Relaxed structures from a DFT study of Sc on Si's site at the Si core of the basal 30° Shockley partial in SiC (P63mc)

They can include metastable forms and reference structures, such as a clean host or a free molecule. Learned potentials proposed many of the starting structures, and made any amorphous part.

The defect in the dipole's cell (C448ScSi447, net moment 1 μB), relaxed in r2SCAN:
896
Lattice="19.1785 -20.1684 -0.681 18.2296 20.1684 0.7312 0 0 12.3107" pbc="T T T"
Si 11.869 0.266 0.046
C 24.363 -2.804 0.138
Si 20.805 -2.202 0.125
C 15.394 -0.329 0.086
C 17.274 -17.956 0.195
Si 20.838 -17.332 0.197
C 20.889 -15.442 0.249
C 20.889 -5.354 0.234
Si 19.099 -4.729 0.224
C 19.041 -2.834 0.154
Si 15.488 -2.218 0.192
Si 26.139 -2.186 0.17
C 15.555 -15.433 0.288
Si 19.115 -14.809 0.261
C 19.141 -12.913 0.29
C 24.502 -12.927 0.311
Si 15.587 -12.286 0.326
Si 20.925 -12.29 0.29
C 15.592 -10.403 0.325
C 20.93 -10.399 0.299
Si 17.369 -9.772 0.3
Si 22.712 -9.765 0.318
C 17.36 -7.879 0.281
C 22.701 -7.864 0.308
Si 15.581 -7.26 0.297
Si 20.915 -7.245 0.277
C 15.559 -5.375 0.269
C 26.254 -5.334 0.32
Si 13.78 -4.755 0.311
Si 24.452 -4.703 0.255
C 13.739 -2.862 0.275
Si 10.25 -2.318 0.337
C 13.807 -12.901 0.366
C 10.257 -10.391 0.429
C 26.287 -10.403 0.379
Si 12.037 -9.774 0.377
Si 28.071 -9.763 0.449
C 12.033 -7.892 0.356
Si 10.253 -7.285 0.418
Si 26.274 -7.227 0.373
C 10.25 -5.414 0.421
C 30.028 -2.874 0.441
C 28.064 -7.849 0.475
Si 8.48 -4.784 0.496
Si 29.913 -4.706 0.505
C 8.488 -2.906 0.536
C 31.688 -5.367 0.598
Si 8.668 0.248 0.592
C 3.225 -2.845 0.668
Si 5.002 -2.221 0.651
Si 31.756 -2.209 0.679
C 5.077 -0.327 0.749
C 31.876 -0.301 0.841
Si 3.329 0.313 0.778
Si 35.426 0.32 0.842
Si 30.149 0.36 0.934
C 3.428 2.203 0.874
Si 7.052 2.788 0.938
C 8.849 2.115 0.989
C 30.216 2.26 1.022
Si 33.745 2.845 0.966
C 7.091 4.685 0.995
Si 5.304 5.338 0.963
Si 7.112 7.861 1.037
Si 10.698 5.299 1.121
Si 32.022 5.379 1.072
C 10.69 7.213 1.122
Si 28.495 2.964 1.154
C 28.487 4.818 1.169
Si 26.708 5.421 1.246
C 26.709 7.297 1.235
Si 12.472 7.856 1.205
Si 28.488 7.906 1.175
C 12.465 9.756 1.216
Si 24.927 10.4 1.229
C 24.93 12.28 1.224
Si 12.478 12.92 1.248
C 24.991 2.259 1.325
C 12.498 4.685 1.258
C 23.18 4.754 1.325
Si 16.077 5.35 1.328
Si 21.401 5.374 1.344
C 16.053 7.246 1.283
C 21.384 7.265 1.311
Si 17.828 7.877 1.305
Si 23.153 7.898 1.286
C 17.82 9.765 1.293
C 23.15 9.776 1.267
Si 14.251 10.389 1.262
Si 19.598 10.399 1.293
C 14.259 12.286 1.283
C 19.607 12.292 1.301
Si 17.831 12.915 1.309
Si 23.16 12.909 1.271
C 17.86 14.804 1.341
C 23.177 14.791 1.302
Si 16.088 15.438 1.34
Si 21.414 15.431 1.338
C 14.34 2.19 1.422
C 19.705 2.216 1.429
Si 12.524 2.787 1.354
Si 17.916 2.838 1.427
Si 23.214 2.868 1.376
C 17.865 4.726 1.359
C 16.145 17.334 1.403
Si 17.931 17.963 1.42
C 23.344 -0.298 1.53
Si 19.803 0.32 1.535
Si 25.069 0.366 1.453
C 18.008 19.859 1.498
C 18.056 -0.321 1.574
Si 14.451 0.299 1.6
C 19.934 -17.959 1.722
Si 18.17 -17.328 1.742
C 16.388 -2.846 1.73
C 21.71 -2.823 1.688
C 26.911 -2.817 1.727
Si 18.143 -2.21 1.683
Si 23.478 -2.191 1.675
C 12.662 -0.351 1.694
C 18.217 -15.439 1.795
Si 16.449 -14.804 1.826
Si 21.794 -14.815 1.797
C 21.819 -12.917 1.827
Si 18.253 -12.289 1.834
Si 23.606 -12.295 1.848
C 18.259 -10.401 1.838
Si 20.038 -9.768 1.835
C 14.693 -7.88 1.845
C 20.027 -7.872 1.819
Si 18.245 -7.253 1.813
C 18.221 -5.365 1.776
C 23.571 -5.335 1.807
Si 16.437 -4.739 1.79
Si 21.772 -4.719 1.767
Si 12.827 -2.233 1.807
C 16.472 -12.912 1.856
Si 12.925 -12.273 1.915
C 12.927 -10.397 1.907
C 23.607 -10.399 1.864
Si 14.702 -9.771 1.866
Si 25.391 -9.762 1.908
C 25.381 -7.853 1.91
Si 12.913 -7.266 1.883
Si 23.593 -7.233 1.851
C 12.893 -5.379 1.866
Si 11.113 -4.758 1.944
Si 27.114 -4.668 1.868
Si 9.364 -9.774 1.976
C 9.363 -7.899 1.962
Si 7.59 -7.276 2.023
Si 28.96 -7.19 2.034
C 7.6 -5.401 2.046
C 28.964 -5.255 2.048
C 11.067 -2.832 1.951
Si 5.84 -4.75 2.106
Si 7.667 -2.259 2.118
Si 32.588 -4.724 2.161
C 5.879 -2.856 2.164
C 32.645 -2.825 2.233
Sc 28.96 -2.293 2.181
Si 2.354 -2.209 2.217
C 7.829 -0.367 2.195
Si 34.44 -2.205 2.269
C 2.424 -0.313 2.295
Si 0.672 0.319 2.318
Si 6.028 0.288 2.278
C 34.526 -0.306 2.369
Si 32.767 0.326 2.408
C 6.127 2.175 2.445
Si 4.346 2.82 2.43
C 29.267 -0.156 2.479
Si 27.627 0.561 2.52
C 32.849 2.22 2.5
C 4.396 4.713 2.487
Si 9.781 2.728 2.619
Si 31.102 2.871 2.573
C 9.792 4.647 2.624
C 31.129 4.758 2.618
Si 8.001 5.311 2.558
C 8.008 7.222 2.582
C 27.595 2.377 2.713
Si 29.373 5.42 2.698
C 29.376 7.295 2.705
Si 9.793 7.852 2.65
C 9.786 9.757 2.676
Si 11.566 10.4 2.744
Si 25.831 2.933 2.837
C 25.821 4.799 2.804
Si 13.395 5.331 2.799
Si 24.048 5.403 2.849
C 13.376 7.232 2.759
C 24.042 7.285 2.823
Si 15.155 7.866 2.811
Si 20.493 7.885 2.847
Si 25.817 7.905 2.78
C 15.146 9.757 2.807
C 20.487 9.77 2.831
C 25.816 9.777 2.76
Si 16.927 10.394 2.83
Si 22.263 10.403 2.811
C 11.564 12.311 2.772
C 16.937 12.29 2.843
C 22.27 12.29 2.812
Si 15.157 12.915 2.831
Si 20.498 12.915 2.84
C 11.607 2.136 2.896
C 22.353 2.23 2.935
C 15.191 4.714 2.867
C 20.526 4.736 2.895
Si 18.744 5.362 2.891
C 18.721 7.255 2.851
C 15.188 14.807 2.864
C 20.522 14.801 2.871
Si 18.754 15.436 2.889
C 18.804 17.33 2.948
C 26.038 -0.249 3.01
C 17.037 2.206 2.976
Si 15.238 2.825 2.95
Si 20.573 2.848 2.955
C 15.402 -0.334 3.131
C 20.695 -0.312 3.093
Si 17.147 0.311 3.088
Si 22.441 0.335 3.05
C 19.04 -2.834 3.236
Si 20.802 -2.201 3.21
Si 26.171 -2.149 3.242
C 17.274 -17.955 3.272
Si 20.839 -17.333 3.272
C 20.889 -15.442 3.326
Si 19.116 -14.809 3.338
C 15.56 -5.376 3.344
C 20.888 -5.354 3.315
Si 19.098 -4.729 3.304
Si 24.461 -4.694 3.349
C 13.74 -2.867 3.332
C 24.389 -2.789 3.27
Si 15.488 -2.222 3.257
Si 11.792 0.256 3.295
C 15.555 -15.432 3.365
C 13.807 -12.9 3.444
C 19.141 -12.913 3.368
C 24.5 -12.924 3.389
Si 15.587 -12.286 3.402
Si 20.926 -12.29 3.367
C 15.592 -10.403 3.399
C 20.93 -10.399 3.376
Si 17.369 -9.772 3.377
Si 22.712 -9.765 3.396
C 12.033 -7.892 3.433
C 17.36 -7.879 3.357
C 22.701 -7.864 3.387
Si 15.581 -7.261 3.374
Si 20.914 -7.245 3.356
C 26.262 -5.315 3.426
Si 13.781 -4.757 3.383
C 10.257 -10.389 3.507
C 26.287 -10.403 3.457
Si 12.037 -9.773 3.453
Si 28.071 -9.762 3.522
C 28.064 -7.847 3.548
Si 10.253 -7.286 3.486
Si 26.276 -7.217 3.462
C 10.248 -5.416 3.492
Si 8.477 -4.79 3.585
C 8.475 -2.917 3.646
Si 10.229 -2.316 3.597
C 31.694 -5.362 3.677
Si 29.933 -4.683 3.666
C 3.226 -2.844 3.739
Si 5.003 -2.221 3.72
Si 31.794 -2.195 3.817
C 5.086 -0.326 3.793
Si 3.333 0.312 3.835
Si 8.595 0.263 3.841
C 30.094 -2.853 3.89
C 31.868 -0.285 3.942
Si 35.429 0.322 3.919
C 3.43 2.202 3.949
Si 30.117 0.391 4.024
Si 7.037 2.804 4.022
Si 33.745 2.847 4.043
Si 5.301 5.343 4.042
C 8.813 2.139 4.085
C 30.216 2.272 4.129
C 7.083 4.696 4.074
Si 7.112 7.862 4.115
C 10.219 -0.506 4.16
Si 28.482 2.94 4.243
C 28.484 4.808 4.249
Si 10.7 5.299 4.195
Si 32.023 5.38 4.151
C 10.691 7.213 4.198
C 12.503 4.689 4.329
Si 26.71 5.421 4.325
C 26.709 7.297 4.313
Si 12.473 7.856 4.281
Si 28.487 7.908 4.253
C 12.465 9.756 4.291
C 23.151 9.777 4.345
Si 14.251 10.39 4.339
Si 24.927 10.401 4.306
C 24.931 12.281 4.301
Si 12.479 12.922 4.325
Si 23.161 12.909 4.346
C 24.991 2.263 4.4
Si 12.537 2.797 4.425
C 17.864 4.725 4.438
C 23.18 4.755 4.403
Si 16.075 5.349 4.406
Si 21.402 5.375 4.422
C 16.053 7.245 4.362
C 21.384 7.266 4.389
Si 17.828 7.876 4.383
Si 23.152 7.899 4.364
C 17.82 9.765 4.371
Si 19.598 10.399 4.372
C 14.259 12.287 4.36
C 19.607 12.292 4.379
Si 17.831 12.915 4.388
C 17.86 14.804 4.419
C 23.178 14.792 4.374
Si 16.089 15.439 4.419
Si 21.414 15.431 4.413
Si 25.095 0.371 4.518
C 14.357 2.192 4.494
C 19.702 2.216 4.509
Si 17.913 2.836 4.506
Si 23.217 2.868 4.453
C 16.146 17.335 4.482
Si 17.931 17.963 4.497
C 23.351 -0.287 4.595
Si 19.793 0.32 4.615
C 18.009 19.86 4.577
C 18.038 -0.32 4.655
Si 14.536 0.298 4.662
C 19.937 -17.96 4.799
Si 18.172 -17.329 4.819
Si 21.773 -4.718 4.847
C 16.377 -2.842 4.809
C 21.711 -2.821 4.772
Si 18.136 -2.209 4.762
Si 23.477 -2.176 4.766
C 12.847 -0.366 4.75
C 18.218 -15.439 4.873
Si 16.449 -14.804 4.904
Si 21.791 -14.811 4.875
C 16.471 -12.911 4.934
C 21.817 -12.914 4.905
Si 18.252 -12.289 4.912
Si 23.606 -12.295 4.926
C 18.258 -10.402 4.915
C 23.608 -10.398 4.942
Si 14.707 -9.776 4.944
Si 20.037 -9.769 4.912
C 14.704 -7.893 4.923
C 20.025 -7.873 4.897
Si 18.243 -7.253 4.89
Si 23.592 -7.234 4.93
C 12.926 -5.419 4.943
C 18.217 -5.364 4.854
C 23.57 -5.338 4.887
Si 16.432 -4.737 4.868
C 27.217 -2.733 4.851
Si 12.872 -2.26 4.88
Si 12.926 -12.272 4.993
C 12.928 -10.395 4.985
Si 25.392 -9.762 4.987
C 9.366 -7.891 5.041
C 25.382 -7.853 4.991
Si 12.929 -7.286 4.96
Si 11.153 -4.837 5.018
Si 27.192 -4.666 4.96
C 11.166 -3.008 5.02
Si 9.366 -9.77 5.055
Si 7.589 -7.278 5.102
Si 28.964 -7.226 5.11
C 7.592 -5.406 5.126
C 28.972 -5.331 5.132
Si 5.831 -4.756 5.184
Si 32.599 -4.716 5.241
C 5.847 -2.87 5.244
Si 7.604 -2.251 5.199
Si 29.076 -2.152 5.247
C 32.697 -2.822 5.336
Si 2.361 -2.209 5.295
C 7.617 -0.357 5.296
Si 34.465 -2.2 5.361
C 2.443 -0.313 5.371
C 34.538 -0.302 5.447
Si 0.68 0.318 5.396
Si 5.931 0.304 5.369
C 29.175 -0.252 5.527
Si 32.783 0.335 5.479
C 6.103 2.189 5.525
Si 4.335 2.832 5.51
C 32.855 2.227 5.581
C 4.389 4.721 5.565
Si 8.003 5.311 5.635
Si 9.8 2.741 5.686
Si 31.107 2.88 5.654
C 9.798 4.653 5.701
C 31.132 4.764 5.7
C 8.009 7.222 5.659
Si 9.793 7.851 5.727
C 27.592 2.373 5.786
Si 29.375 5.425 5.77
C 13.374 7.23 5.838
C 29.377 7.299 5.781
C 9.787 9.757 5.753
C 25.817 9.78 5.838
Si 11.57 10.395 5.822
C 11.571 12.3 5.848
C 10.245 -0.515 5.899
Si 25.837 2.93 5.908
C 15.189 4.713 5.948
C 25.821 4.798 5.882
Si 13.393 5.328 5.88
Si 24.05 5.402 5.926
C 18.722 7.255 5.929
C 24.042 7.285 5.901
Si 15.154 7.866 5.889
Si 20.494 7.885 5.925
Si 25.817 7.906 5.857
C 15.145 9.758 5.885
C 20.488 9.77 5.909
Si 16.927 10.394 5.907
Si 22.263 10.403 5.889
C 16.937 12.29 5.921
C 22.272 12.292 5.89
Si 15.158 12.915 5.909
Si 20.499 12.915 5.918
C 15.192 14.805 5.944
C 20.524 14.802 5.949
C 11.638 2.155 5.955
C 22.356 2.231 6.013
Si 15.234 2.824 6.031
Si 20.575 2.848 6.033
C 20.527 4.736 5.973
Si 18.745 5.362 5.968
Si 18.756 15.437 5.968
C 18.808 17.332 6.026
C 25.952 -0.286 6.05
Si 22.449 0.337 6.12
Si 27.597 0.551 6.143
C 17.034 2.207 6.058
C 15.393 -0.329 6.242
C 20.701 -0.311 6.168
Si 11.869 0.266 6.202
Si 17.143 0.312 6.186
C 19.04 -2.834 6.313
C 24.43 -2.801 6.326
Si 15.486 -2.218 6.347
Si 20.803 -2.201 6.287
Si 26.217 -2.146 6.323
C 17.276 -17.955 6.351
Si 20.838 -17.332 6.352
C 15.555 -15.432 6.445
C 20.889 -15.442 6.404
Si 19.115 -14.809 6.416
C 19.141 -12.913 6.446
Si 20.925 -12.29 6.445
C 17.359 -7.879 6.436
Si 20.913 -7.246 6.433
C 15.558 -5.375 6.425
C 20.887 -5.355 6.392
Si 19.098 -4.73 6.381
Si 24.469 -4.699 6.42
C 13.738 -2.862 6.43
C 13.807 -12.899 6.523
C 24.501 -12.928 6.466
Si 15.587 -12.286 6.482
C 15.592 -10.402 6.48
C 20.93 -10.399 6.454
C 26.287 -10.406 6.534
Si 12.037 -9.773 6.532
Si 17.368 -9.772 6.456
Si 22.712 -9.765 6.474
C 12.033 -7.892 6.511
C 22.7 -7.864 6.465
Si 15.58 -7.261 6.452
Si 26.282 -7.214 6.537
C 26.278 -5.3 6.497
Si 13.779 -4.755 6.466
Si 10.25 -2.318 6.492
C 10.257 -10.391 6.584
Si 28.07 -9.769 6.602
C 28.063 -7.86 6.628
Si 10.253 -7.285 6.573
C 10.249 -5.414 6.577
Si 8.48 -4.785 6.652
Si 29.897 -4.693 6.698
C 8.488 -2.906 6.691
Si 8.668 0.248 6.747
C 31.677 -5.345 6.751
C 3.227 -2.845 6.823
C 29.949 -2.795 6.795
Si 5.002 -2.221 6.806
Si 31.771 -2.193 6.856
C 5.077 -0.327 6.904
Si 3.329 0.313 6.934
C 31.888 -0.293 7
Si 35.429 0.323 6.998
C 3.428 2.203 7.029
Si 30.154 0.349 7.074
C 8.849 2.115 7.144
Si 7.052 2.788 7.093
Si 33.747 2.848 7.122
C 7.091 4.685 7.15
Si 5.304 5.338 7.118
C 30.208 2.249 7.19
Si 32.023 5.381 7.231
Si 7.112 7.859 7.193
Si 28.485 2.973 7.305
C 28.491 4.828 7.324
Si 10.698 5.298 7.276
C 10.69 7.213 7.277
Si 28.488 7.905 7.331
C 12.498 4.685 7.413
Si 26.711 5.422 7.4
C 16.053 7.246 7.439
C 26.709 7.298 7.39
Si 12.473 7.855 7.36
Si 23.154 7.897 7.442
C 12.465 9.754 7.37
C 17.82 9.765 7.449
C 23.151 9.776 7.423
Si 14.249 10.392 7.417
Si 19.598 10.399 7.449
Si 24.927 10.4 7.385
C 14.255 12.292 7.437
C 24.931 12.28 7.38
Si 12.473 12.927 7.402
Si 23.161 12.909 7.426
C 24.999 2.25 7.477
Si 12.524 2.787 7.509
Si 23.222 2.865 7.531
C 17.865 4.726 7.515
C 23.182 4.753 7.481
Si 16.076 5.351 7.483
Si 21.403 5.373 7.5
C 21.385 7.264 7.466
Si 17.828 7.877 7.461
C 19.607 12.292 7.456
Si 17.831 12.915 7.465
C 17.862 14.804 7.498
C 23.178 14.791 7.457
Si 16.091 15.439 7.498
Si 21.415 15.431 7.494
Si 25.074 0.349 7.598
C 14.34 2.19 7.578
C 19.704 2.216 7.586
Si 17.916 2.838 7.583
C 16.159 17.335 7.569
Si 17.938 17.964 7.58
C 18.056 -0.321 7.73
C 23.342 -0.299 7.683
Si 19.803 0.322 7.691
C 18.011 19.86 7.654
C 21.723 -2.823 7.842
Si 18.14 -2.21 7.838
Si 23.497 -2.187 7.833
C 12.662 -0.351 7.849
Si 14.451 0.299 7.755
C 19.936 -17.958 7.878
Si 18.172 -17.328 7.898
C 18.218 -5.366 7.931
Si 16.436 -4.739 7.945
Si 21.775 -4.721 7.921
C 16.386 -2.846 7.885
C 18.218 -15.438 7.951
Si 16.45 -14.804 7.982
Si 21.794 -14.816 7.952
C 16.472 -12.912 8.011
C 21.818 -12.917 7.982
Si 18.253 -12.29 7.99
Si 23.606 -12.295 8.003
C 18.258 -10.402 7.993
C 23.608 -10.399 8.019
Si 14.702 -9.77 8.022
Si 20.037 -9.769 7.99
C 14.693 -7.88 8.001
C 20.025 -7.874 7.974
Si 12.912 -7.266 8.038
Si 18.244 -7.254 7.968
Si 23.593 -7.234 8.006
C 12.893 -5.379 8.021
C 23.574 -5.338 7.961
Si 27.189 -4.659 8.043
C 27.203 -2.721 7.95
Si 12.826 -2.233 7.962
Si 12.925 -12.273 8.072
C 12.927 -10.396 8.063
Si 9.365 -9.774 8.132
Si 25.392 -9.763 8.062
C 9.363 -7.899 8.118
C 25.383 -7.852 8.064
Si 11.113 -4.758 8.099
C 11.066 -2.832 8.106
Si 7.59 -7.276 8.178
Si 28.963 -7.226 8.184
C 7.6 -5.401 8.201
C 28.973 -5.322 8.199
Si 5.841 -4.75 8.261
Si 32.586 -4.72 8.317
C 5.88 -2.856 8.32
Si 7.667 -2.259 8.273
Si 29.053 -2.16 8.299
C 32.646 -2.824 8.393
Si 2.357 -2.209 8.374
Si 34.446 -2.202 8.429
C 7.829 -0.367 8.351
Si 6.028 0.287 8.433
C 2.426 -0.313 8.451
C 34.53 -0.305 8.526
Si 0.673 0.32 8.475
Si 27.636 0.549 8.515
C 29.274 -0.287 8.615
Si 32.772 0.328 8.563
C 6.128 2.175 8.6
Si 4.346 2.82 8.585
C 4.396 4.713 8.642
C 32.851 2.22 8.657
Si 31.101 2.864 8.727
Si 8.002 5.309 8.713
C 8.008 7.22 8.737
Si 9.781 2.728 8.774
C 9.792 4.646 8.78
C 31.129 4.753 8.775
Si 9.793 7.85 8.805
C 9.787 9.754 8.831
C 27.62 2.368 8.87
Si 29.374 5.418 8.854
C 13.376 7.232 8.915
C 29.377 7.295 8.863
Si 25.818 7.904 8.935
C 25.816 9.776 8.916
Si 11.57 10.394 8.899
C 11.57 12.302 8.925
Si 25.852 2.919 8.985
C 15.191 4.714 9.023
C 25.828 4.79 8.958
Si 13.395 5.33 8.954
Si 18.745 5.361 9.046
Si 24.054 5.398 9.003
C 18.722 7.255 9.006
C 24.044 7.281 8.979
Si 15.154 7.867 8.966
Si 20.494 7.885 9.003
C 15.145 9.76 8.962
C 20.488 9.77 8.986
Si 16.926 10.395 8.985
Si 22.263 10.402 8.967
C 16.935 12.291 8.999
C 22.271 12.29 8.968
Si 15.155 12.917 8.987
Si 20.499 12.915 8.996
C 15.184 14.809 9.019
C 20.523 14.801 9.027
Si 18.757 15.436 9.046
C 11.607 2.136 9.051
C 17.036 2.206 9.131
C 22.357 2.229 9.089
Si 15.238 2.825 9.105
Si 20.575 2.848 9.11
C 20.528 4.736 9.051
C 18.811 17.33 9.106
C 20.699 -0.312 9.249
C 26.055 -0.25 9.158
Si 17.147 0.311 9.244
Si 22.446 0.335 9.203
C 15.402 -0.334 9.286
C 17.275 -17.956 9.427
Si 20.84 -17.333 9.428
C 19.038 -2.834 9.387
C 24.435 -2.791 9.402
Si 15.487 -2.222 9.412
Si 20.801 -2.202 9.358
Si 26.229 -2.133 9.421
C 15.556 -15.433 9.521
C 20.89 -15.442 9.482
Si 19.116 -14.809 9.494
C 19.141 -12.914 9.523
C 24.499 -12.925 9.544
Si 20.925 -12.291 9.522
C 20.93 -10.4 9.532
Si 17.368 -9.772 9.533
C 17.359 -7.88 9.513
C 22.699 -7.867 9.54
Si 15.581 -7.261 9.529
Si 20.913 -7.247 9.51
C 15.559 -5.376 9.499
C 20.886 -5.357 9.466
Si 13.78 -4.758 9.538
Si 19.097 -4.73 9.457
Si 24.471 -4.696 9.496
C 13.739 -2.867 9.487
Si 11.792 0.256 9.45
C 13.808 -12.9 9.599
Si 15.587 -12.286 9.557
C 15.592 -10.403 9.555
C 26.286 -10.408 9.61
Si 12.037 -9.774 9.608
Si 22.711 -9.767 9.55
C 12.033 -7.892 9.589
Si 10.253 -7.286 9.641
Si 26.28 -7.218 9.612
C 10.248 -5.416 9.647
C 26.274 -5.306 9.57
C 10.257 -10.39 9.663
Si 28.069 -9.771 9.678
C 28.062 -7.862 9.701
Si 8.477 -4.79 9.74
C 31.674 -5.348 9.831
Si 29.89 -4.702 9.773
C 8.475 -2.917 9.802
C 29.931 -2.805 9.822
Si 10.229 -2.316 9.753
C 3.228 -2.844 9.895
Si 5.004 -2.221 9.876
Si 31.755 -2.196 9.936
C 5.087 -0.326 9.948
Si 3.333 0.312 9.991
Si 8.595 0.263 9.997
C 31.868 -0.296 10.093
Si 35.429 0.321 10.076
C 3.431 2.202 10.104
Si 30.12 0.349 10.159
C 8.814 2.139 10.24
Si 7.037 2.803 10.178
Si 33.746 2.846 10.198
C 7.083 4.695 10.229
Si 5.3 5.342 10.197
C 10.219 -0.506 10.315
C 30.212 2.239 10.272
Si 32.024 5.379 10.305
Si 7.111 7.858 10.269
Si 28.488 2.927 10.386
C 28.487 4.798 10.408
Si 10.7 5.298 10.351
C 10.691 7.212 10.354
Si 12.473 7.854 10.437
Si 28.488 7.907 10.409
C 12.465 9.754 10.447
C 12.503 4.689 10.484
Si 26.713 5.414 10.478
C 16.052 7.245 10.517
C 21.385 7.264 10.544
C 26.71 7.292 10.468
Si 17.828 7.876 10.538
Si 23.154 7.897 10.519
C 17.819 9.765 10.526
C 23.151 9.775 10.5
Si 14.249 10.391 10.494
Si 19.598 10.399 10.527
Si 24.927 10.4 10.462
C 14.255 12.292 10.515
C 19.607 12.292 10.534
C 24.931 12.281 10.456
Si 12.472 12.925 10.481
Si 17.831 12.915 10.543
Si 23.161 12.909 10.502
C 23.178 14.792 10.53
C 14.357 2.192 10.65
C 25 2.262 10.553
Si 12.537 2.797 10.58
Si 23.221 2.867 10.606
C 17.864 4.725 10.593
C 23.182 4.753 10.558
Si 16.075 5.349 10.561
Si 21.403 5.374 10.577
C 17.86 14.804 10.574
Si 16.089 15.438 10.574
Si 21.415 15.431 10.569
C 16.152 17.334 10.634
C 23.366 -0.291 10.749
Si 25.111 0.374 10.659
C 19.702 2.215 10.663
Si 17.913 2.836 10.661
Si 17.935 17.963 10.652
C 18.01 19.86 10.733
C 18.039 -0.32 10.81
Si 14.536 0.298 10.817
Si 19.795 0.32 10.77
C 21.707 -2.822 10.908
Si 18.136 -2.209 10.915
Si 23.473 -2.185 10.894
C 12.847 -0.366 10.906
C 19.938 -17.96 10.955
Si 18.172 -17.33 10.975
C 18.218 -15.439 11.028
Si 21.791 -14.812 11.031
Si 18.243 -7.253 11.045
C 18.217 -5.364 11.009
C 23.567 -5.343 11.029
Si 16.432 -4.737 11.023
Si 21.772 -4.72 10.994
C 16.377 -2.842 10.964
C 27.176 -2.741 11.032
Si 12.872 -2.26 11.036
Si 16.45 -14.804 11.06
C 16.471 -12.911 11.089
C 21.817 -12.915 11.06
Si 12.926 -12.273 11.148
Si 18.252 -12.29 11.067
Si 23.605 -12.296 11.081
C 12.928 -10.396 11.14
C 18.258 -10.402 11.071
C 23.606 -10.4 11.097
Si 14.707 -9.776 11.099
Si 20.037 -9.769 11.068
Si 25.391 -9.766 11.138
C 14.704 -7.893 11.078
C 20.026 -7.873 11.052
C 25.38 -7.86 11.136
Si 12.929 -7.286 11.116
Si 23.591 -7.237 11.08
C 12.926 -5.419 11.099
Si 27.179 -4.673 11.12
Si 9.366 -9.77 11.21
C 9.366 -7.891 11.196
Si 11.153 -4.837 11.173
C 11.167 -3.008 11.175
Si 7.589 -7.278 11.257
Si 28.961 -7.23 11.258
C 7.592 -5.406 11.281
C 28.964 -5.338 11.267
Si 5.831 -4.756 11.34
Si 32.59 -4.722 11.395
C 5.847 -2.87 11.4
Si 7.604 -2.251 11.355
Si 29.031 -2.186 11.359
C 32.671 -2.827 11.454
Si 2.361 -2.209 11.451
Si 34.452 -2.203 11.497
C 7.617 -0.357 11.451
C 2.443 -0.313 11.527
Si 5.931 0.304 11.524
C 34.533 -0.305 11.6
Si 0.68 0.317 11.551
Si 32.778 0.327 11.634
C 29.169 -0.279 11.668
C 6.103 2.189 11.68
C 32.855 2.221 11.732
Si 4.336 2.832 11.666
C 4.389 4.72 11.72
Si 9.8 2.741 11.842
Si 31.109 2.872 11.798
C 31.132 4.758 11.848
Si 8.003 5.311 11.79
C 8.008 7.222 11.815
C 9.798 4.653 11.857
Si 29.376 5.42 11.924
C 29.377 7.295 11.937
Si 9.793 7.851 11.884
C 9.786 9.756 11.91
C 27.594 2.348 11.95
C 25.825 4.792 12.038
Si 13.393 5.328 12.035
C 13.374 7.23 11.994
Si 15.154 7.866 12.043
Si 25.818 7.905 12.012
C 15.145 9.758 12.039
C 25.817 9.778 11.993
Si 11.57 10.394 11.976
Si 22.263 10.403 12.044
C 11.569 12.299 12.003
C 22.271 12.291 12.045
C 10.245 -0.515 12.055
C 11.638 2.155 12.111
Si 25.831 2.926 12.067
C 15.189 4.713 12.104
C 20.528 4.735 12.127
Si 18.745 5.361 12.123
Si 24.05 5.399 12.081
C 18.722 7.255 12.083
C 24.044 7.282 12.056
Si 20.494 7.885 12.08
C 20.488 9.77 12.064
Si 16.927 10.394 12.062
C 16.936 12.29 12.076
Si 15.156 12.915 12.065
Si 20.499 12.915 12.073
C 15.187 14.805 12.096
C 20.524 14.802 12.104
Si 18.756 15.436 12.123
C 25.971 -0.287 12.242
Si 27.609 0.529 12.173
C 17.034 2.206 12.213
C 22.358 2.229 12.165
Si 15.234 2.824 12.186
Si 20.575 2.847 12.186
C 18.808 17.331 12.182
C 20.705 -0.312 12.321
Si 17.143 0.312 12.341
Si 22.454 0.335 12.273
